Computed values

Ga2Al3PSb4 in R3m
functional: DFT-HSE06
theoretical band-gap energy: 0.64 eV

SbAsOS2 in Cmc21
functional: BEEF-vdW
remark: doubtful: it relaxed to a cell whose proportions differ from the given one's by over 8%
formation enthalpy: -0.51 eV atom⁻¹